the loss of one H atom from adsorbed H₂O to the Ir(111) surface, leaving OH* and H*, at a chlorine precoverage of 7.8 atoms per nm² (surface cell area 1.03 nm²) was studied in r2SCAN+rVV10//rev-vdW-DF2 (remark: not checked against measurements; the layer rearranges into a higher form than its reference, and a lower one may exist; the search may have missed a lower arrangement of the layer), where its energy of reaction with all species adsorbed separately equals 1.29 eV.
the reaction Al(CH3)2Cl* → Al(CH3)Cl* + CH3* on Al-terminated Ni2Al3(10-11) was studied in optB88-vdW//rev-vdW-DF2 (remark: this method puts whole depositions too far uphill), where its energy of reaction with all species adsorbed separately equals -0.27 eV.
Within r2SCAN+rVV10, the reaction N-TaCl4* + H → N-TaCl3* + HCl (ligand's removal by a hydrogen atom; following N-H* + TaCl5 → N-TaCl4* + HCl; the grafted Ta is bonded to one N of the surface) on θ-TaN(0001), with a full layer of NH in the places of the next N (0.89 nm² cell) (remark: not checked against measurements; its electronic state is in doubt; other bonds change too) is found to have an E_rxn (separated products vs. separated reactants) of -2.52 eV.
the reaction cyclo[CCHCHCHCH]* → CHCHCHCHC* on Al/Cu-terminated θ-CuAl2(101) was studied in rev-vdW-DF2 (remark: not checked against measurements), where its energy of reaction with all species adsorbed separately equals 0.63 eV.
The reaction O-H* + O-SnBr3* → (O)2SnBr2* + HBr (later ligand exchange; following O-H* + SnBr4 → O-SnBr3* + HBr; the grafted Sn is bonded to one O of the surface) on amorphous SiO2 with 4.1 OH per nm² (1.45 nm² cell) was studied in ωB97M-V//r2SCAN+rVV10 with a CCSD(T) cluster correction (remark: not checked against measurements; one patch of a glass that a learned potential made), where its reaction energy ΔE_r to the isolated products equals 1.20 eV, its ΔE_r to the adsorbed product state, prior to desorption equals 0.83 eV and its E_des of the gaseous product equals 0.37 eV.
Within rev-vdW-DF2, CH₃CH₂I* → C₂H₅* + I* on Mo(110) precovered with 3.6 PF₃/nm² (surface cell area 1.12 nm²) (remark: not checked against measurements) is found to have an energy of reaction with all species adsorbed separately of -2.03 eV.
the reaction (CH3)2NNH2* → CH3N(CH3)NH* + H* on Pt(111) was studied in RPBE//rev-vdW-DF2 (remark: not checked against measurements), where its energy of reaction with all species adsorbed separately equals 0.44 eV.
The reaction C5H5* → C5H4* + H* (ligand's decomposition on a metal; following CpH → C5H5* + H) on bare Cu(111) (0.88 nm² cell) was studied in RPBE//r2SCAN+rVV10 (remark: not checked against measurements), where its energy change of the reaction equals 1.21 eV.